Calculated properties

barium lutetium oxide (BaLu2O4) (Fd-3m); GGA-PBEsol; bulk modulus 119 GPa
intermetallic TiCoAg (I4mm); GGA-PBEsol; bulk modulus 155 GPa
calcium magnesium arsenide (CaMg5As4) (P-3m1); PET-OMAD-S (machine-learned potential); bulk modulus 52 GPa
GeInSbSe (P3m1); rVV10; bulk modulus 32 GPa
calcium zirconium oxide (Ca2ZrO4) (Pbam); SevenNet-l3i5 (machine-learned potential); bulk modulus 121 GPa
MgZnZrTiN4 (P2/m); PET-MAD-S 1.6 (machine-learned potential); bulk modulus 190 GPa
CuGa2AsTe2 (I-4m2); GGA-PBEsol; bulk modulus 59 GPa
Sr3InO (Pm-3m); DFT-LDA; bulk modulus 49 GPa
Ga3BP4 (Amm2); PET-OMat-S (machine-learned potential); bulk modulus 88 GPa
zinc-blende SiGe; PET-OMAD-S (machine-learned potential); bulk modulus 77 GPa
TiNbCN (P4mm); MACE-MPA-0 (machine-learned potential); bulk modulus 287 GPa
intermetallic TiIr3 (R-3m); r²SCAN; bulk modulus 321 GPa